DFT results

Ta incorporated on the Al sublattice in sapphire (aluminum oxide) (charge +1, spin 1/2, about C1 symmetry, nucleus: Al with 6 O at 1.84 to 1.98 Å, 3.29 Å from the atom with the most spin) was studied in DD-PBE0 on HSE06 geometries, where its quadrupole coupling constant CQ(²⁷Al) equals 2.42 MHz and its atomic spin population (Voronoi partitioning) equals 0.005 electrons.
Sb incorporated on the N sublattice in aluminum nitride (charge +3, spin 3/2, about C3v symmetry, nucleus: Al with 4 N at 1.84 to 1.96 Å and 1 Al at 2.55 Å, 4.62 Å from the atom with the most spin, mean of 3 alike) was studied in PBEsol on HSE06 geometries (remark: the ground state is unsure), where its quadrupole coupling constant CQ(²⁷Al) equals -10.0 MHz and its atomic spin population (Voronoi partitioning) equals 0.013 electrons.